With LDA, we obtain for orthorhombic Al3PN2 (Cmc2_1, #36) (remark: doubtful) a directional harmonic mean hole mass ⟨1/mh*⟩⁻¹ of 1.658 m_e.
Calculations on orthorhombic AlB2N3 (Amm2, #38) with rev-vdW-DF2 yield an effective mass of electrons of 0.49 m_e.
Calculations on cubic ordered Ba0.5Sr0.5Hf0.5Ti0.5O3 (F-43m, #216) (biaxial ε∥ = -2.25%, (001) plane) with GGA-PBE yield a calculated band gap of 2.47 eV.
With GGA-PBEsol, we obtain for Co3NiSiSn (P3m1) a ΔEf of -0.17 eV/atom.
With PET-OMat-S (machine-learned potential), we obtain for orthorhombic Al4PN2Sb (Pmm2, #25) a VRH shear modulus G of 38.05 GPa and a VRH-averaged elastic modulus E of 101.7 GPa.
With GLLB-SC, we obtain for m-HfO2 (remark: doubtful) a directional harmonic mean hole mass ⟨1/mh*⟩⁻¹ of 3.732 m_e.
Calculations on trigonal AgCu2Au (P3m1, #156) (biaxial ε∥ = +2.4%, (10-10) plane) with GGA-PBEsol yield an atomic volume of 14.7 Å3/atom.
With vdW-DF-cx, we obtain for monoclinic ordered W0.5Mo0.5Te1.25S0.25Se0.5 (Cm, #8) (biaxial ε∥ = +2.4%, (100) plane) a calculated minimum direct band gap of 0.757 eV.
With GGA-PBEsol, we obtain for orthorhombic Ti3Pt3Ge2Si (C222, #21) an effective mass of electrons of 0.55 m_e.
With GGA-PBEsol, we obtain for tetragonal PrAu2Al2 (P4/nmm, #129) (biaxial ε∥ = +0.75%, (110) plane) (remark: doubtful: the run may have ended in a false, metastable or unconverged electronic or spin state) a DOS within ~0.2 eV of EF of 2.192 states/eV per atom, a degree of spin polarisation around EF of 75.39 %, a largest single-site spin moment (m_max) of 2.026 μB and an energy relative to the unstrained structure of 3.055 meV/atom.
Calculations on GaSb (uniaxial strain ε = +2% along [110]) with GGA-PBE yield a softest optical mode frequency at q = 0 (negative if unstable) of 204.7 1/cm.
With PET-OMat-S (machine-learned potential), we obtain for trigonal GaAl2As3 (P3m1, #156) a VRH shear modulus G of 39.94 GPa and a VRH-averaged elastic modulus E of 99.21 GPa.
With PBE0, we obtain for tetragonal ordered Sn0.75Ge0.25O2 (I-42m, #121) (under an applied pressure of 10 GPa) a calculated minimum direct band gap of 4.019 eV.
Calculations on trigonal ordered In0.5Al0.5Sb (P3m1, #156) with HSE yield a calculated minimum direct band gap of 1.181 eV.
With r²SCAN, we obtain for beta-CrPO4 (Cmcm) (remark: not the ground state) a first-shell P bond distance (max.) of 1.577 Å.
With SevenNet-l3i5 (machine-learned potential), we obtain for tetragonal Ba2TiRuO6 (P4/mmm, #123) a single-crystal elastic constant C44 of 87.53 GPa, a Hill-averaged Poisson ratio of 0.276, a longitudinal wave velocity of the polycrystalline aggregate of 6.388 km/s, a transverse sound velocity vt of the polycrystalline aggregate of 3.553 km/s and a Debye characteristic temperature from elastic data of 497.9 K.
Calculations on tetragonal NbAsO5 (P4/nmm, #129) with GGA-PBE (remark: doubtful) yield a directional harmonic mean hole mass ⟨1/mh*⟩⁻¹ of 2.071 m_e.
With HSE, we obtain for trigonal Ti2VS2Se4 (P3m1, #156) a net magnetization of 0.12 μB per atom.
With MACE-MPA-0 (machine-learned potential), we obtain for tetragonal Rh2Cu (I4/mcm, #140) a ΔEf of 0.26 eV/atom.
With MS2, we obtain for Heusler Ni2MnGe (Fm-3m, #225) a DOS within ~0.2 eV of EF of 0.587 states/eV per atom, an average Fermi velocity of 4.702 10⁵ m/s, a degree of spin polarisation around EF of -20.61 % and a largest single-site spin moment (m_max) of 3.531 μB.
With r²SCAN, we obtain for Zn5SSe2Te2 (Imm2) (-2.4% uniaxial strain along [100]) an atomic volume of 24.0 Å3/atom.
With RPBE, we obtain for tetragonal LaYFe2O6 (P4/mmm, #123) a net magnetization of 0.60 μB per atom.
With rSCAN, we obtain for cubic WO3 (biaxial ε∥ = +0.5%, (001) plane) an energy relative to the unstrained structure of 1.222 meV/atom and a half-trace of the in-plane stress tensor (compression negative) of 3.435 GPa.
With GGA-PBE, we obtain for monoclinic W2NiP3 (C2/m, #12) a net magnetization of 0.00 μB per atom.
Calculations on hcp Re (uniaxial strain ε = +1.6% along [1-100]) with LDA (remark: doubtful) yield an average Fermi velocity of 4.829 10⁵ m/s.
Calculations on orthorhombic Si2GeO6 (C222, #21) with r²SCAN (remark: doubtful) yield a directional harmonic mean hole mass ⟨1/mh*⟩⁻¹ of 2.993 m_e.
Calculations on rhombohedral Pb3Sn2S2Se3 (R3m, #160) (biaxial ε∥ = +3%, (001) plane) with PBE0 (remark: doubtful: the step to a band edge, which was taken from another method's bands, may not hold here) yield a calculated band gap of 0.65 eV.
Calculations on tetragonal Mn7PtPd6 (P4/mmm, #123) with GGA-PBEsol yield a density of 10.03 g/cm^3, a mean nearest-neighbour distance of 2.666 Å, a lattice parameter a of 2.922 Å, a cell parameter along the c axis of 23.62 Å and a Mn-site bond length averaged over the 12 nearest neighbours of 2.752 Å.
Calculations on trigonal Mg3Cd3SeTe5 (P3m1, #156) (biaxial ε∥ = +2.4%, (10-10) plane) with GGA-PBEsol yield an atomic volume of 33.4 Å3/atom.
Calculations on orthorhombic TiNb7N8 (Cmmm, #65) with r²SCAN yield a ΔEf of -1.27 eV/atom.
Calculations on trigonal In3AlN3As (P3m1, #156) with r²SCAN yield an atomic volume of 17.1 Å3/atom.
With PBE+D3(BJ), we obtain for β-GaS (biaxial ε∥ = +3%, (0001) plane) a strain along the (0001) plane normal of -1.604 %.